Calculated properties

Q: What does PET-OMat-S (machine-learned potential) give for tetragonal CsCd4P3 (P4/mmm)?
A: The mean atomic volume is 27 Å³ per atom.

Task: estimate the PET-OMAD-S+D3(BJ) (machine-learned potential) result for GaBP2 (R3m).
Answer: mean atomic volume 15 Å³ per atom

Task: estimate the MACE-MPA-0 (machine-learned potential) result for hexagonal ZrTa2AlC2 (P6_3mc).
Answer: mean atomic volume 14 Å³ per atom

Q: What does PET-OMat-S (machine-learned potential) give for Zr2N (R-3m)?
A: The mean atomic volume is 16 Å³ per atom.

Task: estimate the PBEsol result for CsBaBr3 (I4/mcm).
Answer: mean atomic volume 44 Å³ per atom

Task: estimate the BEEF-vdW result for tetragonal Zr5TiZn2In4 (I4/mmm).
Answer: mean atomic volume 21 Å³ per atom

Task: estimate the PBEsol result for orthorhombic CdZnSSe (Pmm2).
Answer: mean atomic volume 23 Å³ per atom

Q: What does PBEsol give for orthorhombic Nb5Cr (Cmmm) (P = 15 GPa)?
A: The mean atomic volume is 15 Å³ per atom.

Task: estimate the PBEsol result for monoclinic YSc2In3S6 (C2/m).
Answer: mean atomic volume 23 Å³ per atom

Task: estimate the r2SCAN result for Cd2SSe (I-42d).
Answer: mean atomic volume 27 Å³ per atom

Q: What does OFR2 give for hexagonal Mn2Ge (P6_3/mmc)?
A: The mean atomic volume is 12 Å³ per atom.

Task: estimate the PBEsol result for Sr4Ag2N (I4/mmm).
Answer: mean atomic volume 30 Å³ per atom

Q: What does r²SCAN+SOC give for hexagonal SrZnSi (P6_3/mmc)?
A: The mean atomic volume is 24 Å³ per atom.

Task: estimate the WC result for trigonal ordered Mg0.25Cd0.75Se (P3m1).
Answer: mean atomic volume 28 Å³ per atom

Task: estimate the optB88-vdW result for trigonal CsLiGeF6 (P312) (-3% biaxial strain parallel to (0001)).
Answer: mean atomic volume 16 Å³ per atom

Task: estimate the MACE-MPA-0 (machine-learned potential) result for monoclinic NaGaSe2O8 (C2/m).
Answer: mean atomic volume 14 Å³ per atom

Q: What does PBEsol give for tetragonal LaPtAs (I4_1md) (-1.5% biaxial strain parallel to (110))?
A: The mean atomic volume is 22 Å³ per atom.

Q: What does PET-MAD-S 1.6 (machine-learned potential) give for Cd2Zn3S3Se2 (R3m)?
A: The mean atomic volume is 23 Å³ per atom.

Q: What does r2SCAN give for orthorhombic ordered GaAs0.8P0.2 (Imm2)?
A: The mean atomic volume is 22 Å³ per atom.

Task: estimate the r2SCAN result for rhombohedral Ca2ScTaO6 (R-3).
Answer: mean atomic volume 12 Å³ per atom

Task: estimate the MACE-MPA-0 (machine-learned potential) result for AgCu2Ga (P4/mmm).
Answer: mean atomic volume 14 Å³ per atom

Task: estimate the PBEsol result for Cu2ZnHfS4 (I-42m) (+1.6% biaxial strain in the (001) plane).
Answer: mean atomic volume 19 Å³ per atom

Q: What does HSE06 give for tetragonal ordered Mg0.5Hg0.5F2 (P4/mmm)?
A: The mean atomic volume is 12 Å³ per atom.

Q: What does PBEsol give for trigonal LaSn2Ge2 (P-3m1)?
A: The mean atomic volume is 26 Å³ per atom.